[DFT (PBEsol)] α-cristobalite SiO2(101) with 4.9 single silanols per nm², band of the rock of CH3 bonded to O (6 modes per cell) at the reacting site after the step O-H* + Hf(OMe)4 → O-Hf(OMe)3* + MeOH, 1.6 nm² cell (remark: not checked against measurements; the product may have lower forms): integrated IR absorption intensity per cell, polarised along the surface normal = 6.7 km/mol
[rev-vdW-DF2] Si(100)-(2×1) with the dangling bond of each dimer atom saturated by H, band of the Si-H stretch of SiH bonded to three Si (one mode per cell) at the reacting site before the step Si-H* + HfCl4 → Si-HfCl3* + HCl, supercell cross-section 1.2 nm² (remark: not checked against measurements): integrated IR absorption intensity per cell, polarised along the surface normal = 17 km/mol